Calculations on Y4MnN5 [Immm, no. 71] with r2SCAN yield a crystal density of 5.84 g/cm³, an energy relative to competing phases of 42 meV/atom and an atomization energy per atom of 6.01 eV atom⁻¹.

Calculations on Co3RhSi2 [P21/m, no. 11] with r2SCAN yield a crystal density of 8.27 g/cm³, an energy relative to competing phases of 39 meV/atom, an atomization energy per atom of 5.24 eV atom⁻¹ and a density of states at the Fermi level of 0.56 per eV per atom.

With r2SCAN+U+rVV10, we obtain for AgVNO5 [P21/m] a crystal density of 4.21 g/cm³ and an energy relative to competing phases of 61 meV/atom.

Calculations on Li4Y3BiF16 [P-4, no. 81] with r2SCAN yield a crystal density of 4.60 g/cm³, an energy relative to competing phases of 1 meV/atom and an atomization energy per atom of 5.20 eV atom⁻¹.

With r2SCAN+rVV10, we obtain for tin dioxide (SnO2) [P321, no. 150] a crystal density of 7.07 g/cm³ and an atomization energy per atom of 4.96 eV atom⁻¹. In the lab, SnO2 (P42/mnm) shows a cohesive energy of 330 kcal/mol, or 4.77 eV per atom (atomization energy per formula unit). In the lab, SnO2 (cassiterite, P42/mnm) shows a density of 7 g/cm³ (synthetic).

Calculations on Mg2Al4ZrSiN8 [Pm, no. 6] with r2SCAN yield a crystal density of 3.72 g/cm³, an energy relative to competing phases of 59 meV/atom and an atomization energy per atom of 5.65 eV atom⁻¹.

With r2SCAN, we obtain for BaTi4Cu2 [P4/mmm, no. 123] a crystal density of 4.89 g/cm³, an energy relative to competing phases of 33 meV/atom, an atomization energy per atom of 4.15 eV atom⁻¹ and a density of states at the Fermi level of 0.54 per eV per atom.

With r2SCAN+rVV10, we obtain for ordered InTe0.5S2.5 [P-1, no. 2] a crystal density of 4.43 g/cm³, an energy relative to competing phases of 29 meV/atom and an atomization energy per atom of 3.35 eV atom⁻¹.

With r2SCAN+rVV10, we obtain for NiScSe [Immm, no. 71] a crystal density of 5.42 g/cm³, an energy relative to competing phases of 81 meV/atom, an atomization energy per atom of 5.15 eV atom⁻¹ and a density of states at the Fermi level of 0.35 per eV per atom.

Calculations on Mg2Nb3W5 [Cmcm, no. 63] with r2SCAN yield a crystal density of 11.65 g/cm³, an energy relative to competing phases of 34 meV/atom, an atomization energy per atom of 6.27 eV atom⁻¹ and a density of states at the Fermi level of 0.44 per eV per atom.

With r2SCAN, we obtain for CuBe2WN3 [R3m, no. 160] a crystal density of 8.12 g/cm³ and an atomization energy per atom of 5.54 eV atom⁻¹.

Calculations on aluminium phosphate (AlPO4) [Cm, no. 8] with r2SCAN yield a crystal density of 2.16 g/cm³, an energy relative to competing phases of 1079 meV/atom and an atomization energy per atom of 4.84 eV atom⁻¹. When AlPO4 (berlinite, hexagonal, P3121) is measured, the density is 2.618 g/cm³ (X-ray).

Calculations on gadolinium zirconate pyrochlore with r2SCAN yield a crystal density of 6.85 g/cm³, an energy relative to competing phases of 19 meV/atom and an atomization energy per atom of 7.32 eV atom⁻¹.

Calculations on Ca6HgO8 [Fm-3m, no. 225] with r2SCAN yield a crystal density of 4.34 g/cm³, an energy relative to competing phases of 101 meV/atom and an atomization energy per atom of 4.94 eV atom⁻¹.

Calculations on Cu3Ga2Sb3 [P4/mmm, no. 123] with r2SCAN+rVV10 yield a crystal density of 7.57 g/cm³, an energy relative to competing phases of 253 meV/atom, an atomization energy per atom of 3.21 eV atom⁻¹ and a density of states at the Fermi level of 0.33 per eV per atom.

Calculations on Sn2OBr2·H2O [P42, no. 77] with r2SCAN+rVV10 yield a crystal density of 4.42 g/cm³, an energy relative to competing phases of 79 meV/atom and an atomization energy per atom of 3.54 eV atom⁻¹.

Calculations on LaBN2 [R-3c, no. 167] with r2SCAN+rVV10 yield a crystal density of 5.72 g/cm³, an energy relative to competing phases of 19 meV/atom and an atomization energy per atom of 6.63 eV atom⁻¹.

Calculations on magnesium sulfide (MgS) [P-43m, no. 215] with r2SCAN yield a crystal density of 1.81 g/cm³, an energy relative to competing phases of 239 meV/atom and an atomization energy per atom of 3.77 eV atom⁻¹. As measured, MgS (Fm-3m) has a cohesive energy of 739 kJ/mol (heats of formation). As measured, MgS (cubic, Fm-3m) has a density of 2.68 g/cm³ (298 K).

With r2SCAN, we obtain for Cd2BeO3 [Pca21, no. 29] a crystal density of 6.99 g/cm³ and an atomization energy per atom of 4.19 eV atom⁻¹.

With r2SCAN, we obtain for Ta3SiBi2 [Cm, no. 8] a crystal density of 11.64 g/cm³, an energy relative to competing phases of 91 meV/atom, an atomization energy per atom of 5.75 eV atom⁻¹ and a density of states at the Fermi level of 0.47 per eV per atom.

Calculations on CoNi2Cu2 [R-3m] with PBEsol yield a crystal density of 9.39 g/cm³, an energy relative to competing phases of 23 meV/atom and a density of states at the Fermi level of 1.02 per eV per atom.

With r2SCAN+rVV10, we obtain for InZrSbO6 [P321, no. 150] a crystal density of 6.46 g/cm³ and an atomization energy per atom of 5.56 eV atom⁻¹.

Calculations on NbVO4F2 [P3221] with r2SCAN+rVV10 yield a crystal density of 4.07 g/cm³, an energy relative to competing phases of 13 meV/atom and an atomization energy per atom of 6.00 eV atom⁻¹.

Calculations on BiCu3SnS4 [Pm, no. 6] with r2SCAN+rVV10 yield a crystal density of 5.76 g/cm³, an energy relative to competing phases of 65 meV/atom, an atomization energy per atom of 3.74 eV atom⁻¹ and a density of states at the Fermi level of 0.35 per eV per atom.